Relaxed structures from a DFT study of the reaction Si-H* + Cu(hfac)(vtms) → Si-Cu(vtms)* + Hhfac (ligand exchange on a hydrogen-ended surface; vtms = vinyltrimethylsilane) on Si(100)-(2×1), with one H on each dimer atom

They can include metastable forms, forms that only their symmetry keeps from distorting, and reference structures, such as a clean host or a free molecule. Many lattices were held, and may come from another functional. Learned potentials proposed many of the starting structures, and made any amorphous part.

A slab (10 C, 1 Cu, 6 F, 37 H, 2 O and 57 Si atoms), relaxed in r2SCAN+rVV10 with the first 32 atoms held:
113
Lattice="10.8715 0 0 0 10.8715 0 0 0 27.5" pbc="T T F"
H 0.806 0.806 6.005
H 6.239 0.804 6
H 1.912 1.912 6.005
H 7.35 1.914 6
H 3.524 3.524 6.005
H 8.957 3.522 6
H 4.63 4.63 6.005
H 10.068 4.632 6
H 0.804 6.239 6
H 6.242 6.242 6.005
H 7.348 7.348 6.005
H 1.914 7.35 6
H 3.522 8.957 6
H 8.959 8.959 6.005
H 4.632 10.068 6
H 10.066 10.066 6.005
Si 0 0 6.928
Si 5.436 0 6.928
Si 2.718 2.718 6.928
Si 8.154 2.718 6.928
Si 0 5.436 6.928
Si 5.436 5.436 6.928
Si 2.718 8.154 6.928
Si 8.154 8.154 6.928
Si 4.077 1.359 8.287
Si 9.513 1.359 8.287
Si 1.359 4.077 8.287
Si 6.795 4.077 8.287
Si 4.077 6.795 8.287
Si 9.513 6.795 8.287
Si 1.359 9.513 8.287
Si 6.795 9.513 8.287
Si 8.128 0.025 9.641
Si 5.458 2.693 9.641
Si 10.847 2.743 9.642
Si 8.176 5.415 9.642
Si 2.696 5.457 9.643
Si 0.022 8.13 9.64
Si 5.413 8.177 9.643
Si 2.743 10.848 9.64
Si 1.363 1.361 10.91
Si 4.077 4.072 10.915
Si 6.794 6.795 10.917
Si 9.511 9.514 10.909
Si 6.792 1.361 11.083
Si 9.511 4.079 11.081
Si 1.358 6.794 11.079
Si 4.078 9.514 11.083
Si 2.717 2.716 12.234
Si 5.44 5.426 12.228
Si 8.152 8.16 12.229
Si 0.005 10.87 12.216
Si 5.432 0.006 12.488
Si 8.149 2.724 12.481
Si 0 5.437 12.482
Si 2.716 8.154 12.476
Si 9.598 1.288 13.698
Si 3.996 1.438 13.734
Si 1.434 4 13.723
Si 6.715 4.151 13.736
Si 4.148 6.709 13.705
Si 9.436 6.876 13.716
Si 6.868 9.442 13.726
Si 1.284 9.594 13.712
Si 2.204 0.502 14.946
Si 0.503 2.207 14.935
Si 3.222 4.931 14.942
Si 7.65 5.95 14.936
Si 5.935 7.636 14.917
Si 10.37 8.665 14.931
Si 8.678 10.375 14.915
Si 4.922 3.227 14.957
H 2.562 0.099 16.335
H 0.103 2.587 16.322
H 2.841 5.322 16.332
H 8.039 5.615 16.335
H 5.532 7.988 16.307
H 10.744 8.3 16.331
H 8.343 10.782 16.318
H 5.284 2.853 16.352
H 5.336 10.364 16.806
H 7.639 8.68 17.334
H 6.085 0.851 17.663
C 5.424 10.859 17.779
F 7.223 3.752 18.032
H 4.431 0.353 18.052
F 2.431 2.142 18.259
O 8.355 1.396 18.429
C 7.698 8.994 18.383
H 4.721 7.692 18.472
Cu 9.069 10.445 18.473
H 9.569 7.912 18.578
O 0.027 0.154 18.776
C 9.023 2.4 18.787
F 8.911 4.797 18.908
C 0.337 1.342 19.045
C 8.179 3.67 18.963
C 10.382 2.467 19.092
C 8.841 8.568 19.051
Si 6.093 9.692 19.074
C 1.831 1.583 19.333
H 10.812 3.419 19.372
C 4.905 8.277 19.378
F 2.469 0.444 19.612
H 3.942 8.663 19.728
H 5.293 7.596 20.142
H 8.916 8.638 20.137
F 7.574 3.641 20.168
F 2.007 2.422 20.367
H 7.04 0.59 20.553
C 6.412 10.577 20.689
H 5.463 0.039 21.12
H 6.891 9.924 21.425

A slab (10 C, 1 Cu, 6 F, 37 H, 2 O and 57 Si atoms), relaxed in r2SCAN+rVV10 with the first 32 atoms held:
113
Lattice="10.8715 0 0 0 10.8715 0 0 0 27.5" pbc="T T F"
H 0.806 0.806 6.005
H 6.239 0.804 6
H 1.912 1.912 6.005
H 7.35 1.914 6
H 3.524 3.524 6.005
H 8.957 3.522 6
H 4.63 4.63 6.005
H 10.068 4.632 6
H 0.804 6.239 6
H 6.242 6.242 6.005
H 7.348 7.348 6.005
H 1.914 7.35 6
H 3.522 8.957 6
H 8.959 8.959 6.005
H 4.632 10.068 6
H 10.066 10.066 6.005
Si 0 0 6.928
Si 5.436 0 6.928
Si 2.718 2.718 6.928
Si 8.154 2.718 6.928
Si 0 5.436 6.928
Si 5.436 5.436 6.928
Si 2.718 8.154 6.928
Si 8.154 8.154 6.928
Si 4.077 1.359 8.287
Si 9.513 1.359 8.287
Si 1.359 4.077 8.287
Si 6.795 4.077 8.287
Si 4.077 6.795 8.287
Si 9.513 6.795 8.287
Si 1.359 9.513 8.287
Si 6.795 9.513 8.287
Si 8.128 0.024 9.642
Si 5.463 2.689 9.639
Si 10.849 2.741 9.641
Si 8.177 5.413 9.644
Si 2.694 5.459 9.64
Si 0.017 8.134 9.641
Si 5.414 8.178 9.642
Si 2.745 10.848 9.644
Si 1.359 1.359 10.913
Si 4.079 4.071 10.904
Si 6.798 6.801 10.917
Si 9.506 9.514 10.919
Si 6.794 1.356 11.087
Si 9.51 4.071 11.083
Si 1.355 6.798 11.073
Si 4.087 9.518 11.085
Si 10.865 0.006 12.226
Si 2.726 2.714 12.224
Si 5.438 5.426 12.213
Si 8.144 8.168 12.244
Si 8.157 2.706 12.49
Si 10.867 5.439 12.471
Si 2.715 8.16 12.467
Si 5.447 10.87 12.503
Si 9.576 1.255 13.737
Si 4.003 1.439 13.733
Si 1.438 4.007 13.698
Si 6.713 4.146 13.715
Si 4.146 6.711 13.686
Si 9.434 6.873 13.713
Si 1.283 9.595 13.706
Si 6.894 9.456 13.769
Si 2.2 0.511 14.93
Si 0.507 2.22 14.905
Si 4.918 3.242 14.942
Si 3.217 4.94 14.923
Si 7.642 5.939 14.918
Si 5.929 7.629 14.904
Si 10.356 8.677 14.909
Si 8.645 10.394 15.061
H 2.548 0.121 16.325
H 0.158 2.639 16.297
H 5.285 2.903 16.346
H 2.836 5.329 16.315
H 8.016 5.581 16.319
H 5.502 7.934 16.3
H 10.781 8.259 16.289
H 5.184 10.278 16.507
H 8.71 1.262 16.87
H 6.151 0.78 17.054
O 8.37 2.142 17.251
Cu 9.051 10.053 17.275
C 5.46 0 17.383
H 7.533 8.025 17.459
H 4.551 0.492 17.747
O 10.66 0.109 17.889
C 7.696 8.83 18.179
C 8.948 2.572 18.338
F 7.007 3.935 18.41
F 2.236 2.03 18.484
H 4.569 7.951 18.55
C 0.062 1.086 18.602
F 8.923 4.902 18.736
H 9.617 7.999 18.74
Si 6.194 9.826 18.739
C 8.215 3.774 18.938
C 8.882 8.787 18.892
C 10.098 2.175 18.962
F 2.099 10.82 19.075
C 1.498 1.133 19.162
C 4.932 8.591 19.358
H 10.425 2.793 19.79
H 4.068 9.113 19.781
H 9.036 9.416 19.767
H 7.583 0.702 19.879
C 6.735 0.064 20.149
H 5.353 7.947 20.135
F 8.076 3.629 20.269
H 5.913 0.727 20.438
F 1.499 1.508 20.457
H 7.022 10.363 21.035

A slab (10 C, 1 Cu, 6 F, 37 H, 2 O and 57 Si atoms), relaxed in r2SCAN+rVV10 with the first 32 atoms held:
113
Lattice="10.8715 0 0 0 10.8715 0 0 0 27.5" pbc="T T F"
H 0.806 0.806 6.005
H 6.239 0.804 6
H 1.912 1.912 6.005
H 7.35 1.914 6
H 3.524 3.524 6.005
H 8.957 3.522 6
H 4.63 4.63 6.005
H 10.068 4.632 6
H 0.804 6.239 6
H 6.242 6.242 6.005
H 7.348 7.348 6.005
H 1.914 7.35 6
H 3.522 8.957 6
H 8.959 8.959 6.005
H 4.632 10.068 6
H 10.066 10.066 6.005
Si 0 0 6.928
Si 5.436 0 6.928
Si 2.718 2.718 6.928
Si 8.154 2.718 6.928
Si 0 5.436 6.928
Si 5.436 5.436 6.928
Si 2.718 8.154 6.928
Si 8.154 8.154 6.928
Si 4.077 1.359 8.287
Si 9.513 1.359 8.287
Si 1.359 4.077 8.287
Si 6.795 4.077 8.287
Si 4.077 6.795 8.287
Si 9.513 6.795 8.287
Si 1.359 9.513 8.287
Si 6.795 9.513 8.287
Si 8.129 0.023 9.642
Si 5.459 2.694 9.643
Si 10.847 2.742 9.64
Si 8.176 5.413 9.642
Si 2.695 5.459 9.642
Si 0.023 8.13 9.643
Si 5.413 8.177 9.642
Si 2.744 10.848 9.64
Si 1.361 1.36 10.907
Si 4.076 4.077 10.915
Si 6.794 6.795 10.916
Si 9.51 9.511 10.914
Si 6.794 1.357 11.083
Si 9.51 4.076 11.08
Si 1.361 6.794 11.082
Si 4.08 9.514 11.081
Si 0.003 0.001 12.218
Si 2.715 2.718 12.226
Si 5.434 5.437 12.23
Si 8.153 8.154 12.233
Si 5.436 0 12.489
Si 8.15 2.717 12.481
Si -0.001 5.432 12.478
Si 2.724 8.154 12.479
Si 9.599 1.286 13.709
Si 3.993 1.437 13.723
Si 1.431 3.998 13.718
Si 6.711 4.15 13.721
Si 4.157 6.722 13.725
Si 9.436 6.864 13.718
Si 6.871 9.432 13.733
Si 1.285 9.592 13.706
Si 2.202 0.504 14.938
Si 0.502 2.215 14.948
Si 4.908 3.236 14.936
Si 3.212 4.938 14.936
Si 7.651 5.932 14.938
Si 10.379 8.651 14.925
Si 8.687 10.358 14.915
Si 5.949 7.639 14.956
H 2.592 0.092 16.317
H 0.103 2.604 16.33
H 5.256 2.874 16.338
H 2.837 5.31 16.332
H 8.042 5.525 16.318
H 10.77 8.28 16.316
H 8.35 10.756 16.326
H 5.573 8.014 16.351
H 7.579 2.503 17.065
H 6.155 0.506 17.28
C 7.343 2.149 18.076
C 6.558 0.998 18.165
H 6.616 5.29 18.233
Cu 8.475 0.557 18.341
F 1.978 1.892 18.326
F 9.076 6.944 18.275
O 10.336 1.044 18.523
H 9.664 4.357 18.539
O 8.743 9.556 18.721
C 0.36 0.222 18.85
C 9.879 9.064 18.944
C 0.241 9.715 19.027
F 2.744 0.015 19.098
H 6.078 0.72 19.102
C 1.716 0.879 19.159
H 5.371 4.455 19.174
C 6.411 4.797 19.188
F 0.17 6.976 19.191
C 9.831 7.553 19.202
H 1.123 9.136 19.262
Si 7.587 3.371 19.484
C 9.354 3.964 19.512
H 10.039 3.155 19.772
H 6.51 5.553 19.973
H 9.474 4.764 20.248
F 1.685 1.381 20.41
F 9.273 7.315 20.404
H 6.126 2.179 21.125
C 7.168 2.511 21.091
H 7.806 1.637 21.261
H 7.32 3.193 21.933

A slab (10 C, 1 Cu, 6 F, 37 H, 2 O and 57 Si atoms), relaxed in r2SCAN+rVV10 with the first 32 atoms held:
113
Lattice="10.8715 0 0 0 10.8715 0 0 0 27.5" pbc="T T F"
H 0.806 0.806 6.005
H 6.239 0.804 6
H 1.912 1.912 6.005
H 7.35 1.914 6
H 3.524 3.524 6.005
H 8.957 3.522 6
H 4.63 4.63 6.005
H 10.068 4.632 6
H 0.804 6.239 6
H 6.242 6.242 6.005
H 7.348 7.348 6.005
H 1.914 7.35 6
H 3.522 8.957 6
H 8.959 8.959 6.005
H 4.632 10.068 6
H 10.066 10.066 6.005
Si 0 0 6.928
Si 5.436 0 6.928
Si 2.718 2.718 6.928
Si 8.154 2.718 6.928
Si 0 5.436 6.928
Si 5.436 5.436 6.928
Si 2.718 8.154 6.928
Si 8.154 8.154 6.928
Si 4.077 1.359 8.287
Si 9.513 1.359 8.287
Si 1.359 4.077 8.287
Si 6.795 4.077 8.287
Si 4.077 6.795 8.287
Si 9.513 6.795 8.287
Si 1.359 9.513 8.287
Si 6.795 9.513 8.287
Si 8.129 0.024 9.642
Si 5.46 2.694 9.641
Si 10.848 2.743 9.642
Si 8.178 5.411 9.641
Si 2.696 5.458 9.643
Si 0.023 8.13 9.641
Si 5.413 8.176 9.642
Si 2.741 10.848 9.641
Si 1.36 1.361 10.912
Si 4.079 4.074 10.914
Si 6.794 6.79 10.913
Si 9.512 9.513 10.911
Si 6.796 1.362 11.083
Si 9.511 4.076 11.084
Si 1.357 6.793 11.08
Si 4.076 9.512 11.08
Si 10.869 0.006 12.222
Si 2.722 2.716 12.229
Si 5.439 5.428 12.23
Si 8.156 8.149 12.222
Si 5.434 0.003 12.478
Si 8.152 2.721 12.489
Si 0 5.434 12.484
Si 2.716 8.152 12.477
Si 9.59 1.285 13.721
Si 4.002 1.436 13.725
Si 1.44 3.998 13.72
Si 6.716 4.152 13.735
Si 4.149 6.711 13.712
Si 9.434 6.87 13.723
Si 6.871 9.434 13.704
Si 1.282 9.595 13.707
Si 2.213 0.499 14.938
Si 0.514 2.206 14.935
Si 3.226 4.927 14.943
Si 7.643 5.948 14.945
Si 5.939 7.646 14.917
Si 10.364 8.672 14.922
Si 8.653 10.367 14.925
Si 4.927 3.221 14.955
H 2.584 0.103 16.327
H 0.151 2.592 16.33
H 2.845 5.313 16.334
H 8.012 5.601 16.348
H 5.548 8.024 16.305
H 10.762 8.313 16.317
H 8.253 10.736 16.311
H 5.294 2.842 16.35
F 8.202 2.819 16.989
H 8.223 8.263 17.382
H 5.589 9.812 17.698
C 8.529 2.917 18.292
H 5.538 6.643 18.32
H 10.299 7.374 18.34
F 9.168 4.085 18.465
C 8.325 8.285 18.473
O 8.752 0.611 18.571
C 9.369 1.701 18.709
F 2.911 1.057 18.823
C 5.742 9.91 18.778
Cu 9.57 9.763 18.863
F 7.387 2.968 18.993
C 9.533 7.802 18.984
H 6.238 10.868 18.953
C 10.673 1.901 19.159
H 0.179 2.909 19.246
H 4.755 9.947 19.248
C 5.802 6.881 19.355
O 0.408 10.471 19.409
C 0.649 0.834 19.469
Si 6.743 8.496 19.468
H 6.399 6.051 19.743
C 2.091 1.17 19.886
H 4.874 6.929 19.933
H 9.634 7.564 20.043
F 2.212 2.422 20.356
F 2.528 0.33 20.83
C 7.202 8.842 21.249
H 7.781 9.766 21.343
H 7.787 8.03 21.693
H 6.299 8.961 21.855
